Q: What does r2SCAN give for an O atom (bonded to 2 In and 2 Zn; 2.68 Å from the defect) at an O vacancy (charge +2; the missing O was bonded to 2 In and 2 Zn; nearest metals In at 2.4 Å, In at 2.4 Å, Zn at 2.6 Å, Zn at 3.4 Å and Zn at 3.5 Å) in amorphous mixed oxide of indium, gallium and zinc in the atomic proportions 2:1:3 (remark: not checked against measurements; a learned potential made the glass; without the cell's charged background, about 0.2 eV higher per unit of positive charge; with the core hole its sign may differ)?
A: The initial-state O 1s binding-energy shift (relative to its element's mean in the defect-free film) is 0.60 eV and the initial-state O 1s binding-energy shift (relative to the same atom without the defect) is 0.54 eV.

Task: estimate the r2SCAN result for an O atom (bonded to 3 In and 1 Zn; 3.29 Å from the defect) at interstitial H (charge +1; as a hydroxyl; nearest metals Zn at 2.5 Å, In at 2.5 Å, In at 2.8 Å, In at 2.9 Å and Ga at 2.9 Å) in amorphous mixed oxide of indium, gallium and zinc in the atomic proportions 3:1:2 (remark: not checked against measurements; a learned potential made the glass; without the cell's charged background, about 0.2 eV higher per unit of positive charge; with the core hole its sign may differ).
Answer: initial-state O 1s binding-energy shift (relative to its element's mean in the defect-free film) 0.26 eV and initial-state O 1s binding-energy shift (relative to the same atom without the defect) 0.04 eV